First-principles data

Si: the Si(001) surface with 3 O and 2 Si added, structure ab8391 / PBEsol / energy difference ΔE with respect to the starting configuration: -2.73 eV